| formula | space group | system | functional | d$_{NN}$(S–Si) at q = +1 [Å] | sulfur displacement from the lattice site in the +1 charge state [Å] | d$_{NN}$(S–Si) at q = 0 [Å] | sulfur displacement from the lattice site in the 0 charge state [Å] | d$_{NN}$(S–Si) at q = -2 [Å] | sulfur displacement from the lattice site in the -2 charge state [Å] |
|---|---|---|---|---|---|---|---|---|---|
| α-quartz SiO2 | P3221 | S on O's site | hybrid DFT (HSE06) | 2.17 | 0.66 | 2.06 | 0.64 | 2.05 | 0.65 |